Simulation summary

| formula | symmetry | method | remark | result |
|---|---|---|---|---|
| barium manganese tungsten oxide Ba<sub>7</sub>MnW<sub>8</sub>O<sub>32</sub> | #1 | B3LYP | the magnetic order is undecided | maximum local magnetic moment 4.23 Bohr magnetons; volume magnetization μ<sub>0M</sub> 0.07 T |
| ScNbNi<sub>6</sub> intermetallic | #25 | MS2 | - | maximum local magnetic moment 0.43 Bohr magnetons; volume magnetization μ<sub>0M</sub> 0.00 T; unsigned degree of spin polarisation at E<sub>F</sub> 0.00 % |
| Mn4Fe2Ga3 | I4/mmm | r2SCAN | - | maximum local magnetic moment 3.72 Bohr magnetons; volume magnetization μ<sub>0M</sub> 0.00 T; unsigned degree of spin polarisation at E<sub>F</sub> 0.00 %; energy of the lowest non-ferromagnetic order relative to the ferromagnetic state -34 meV per magnetic atom |
| ScFePd<sub>6</sub> intermetallic | #225 | r2SCAN | - | maximum local magnetic moment 3.63 Bohr magnetons; volume magnetization μ<sub>0M</sub> 0.41 T; unsigned degree of spin polarisation at E<sub>F</sub> 21 %; energy of the lowest non-ferromagnetic order relative to the ferromagnetic state 13 meV per magnetic atom |